With transition-state theory on r²SCAN+rVV10, we obtain for a single Co adatom on one layer of pseudomorphic Pd on Cu(100) (remark: not checked against measurements; a lower route may have been missed; the adatom is partly embedded, or the surface buckles under it; probably depends on the cell's size; the added element's arrangement is assumed; the prefactor is assumed, and may be tenfold off) a k_hop per path along the easiest direction (T = 25 °C) of 1700 s⁻¹, a k_hop per path along the easiest direction (T = 100 °C) of 180000 s⁻¹, a k_hop per path along the easiest direction (T = 250 °C) of 3.8e+07 s⁻¹ and a k_hop per path along the easiest direction (T = 400 °C) of 8.1e+08 s⁻¹.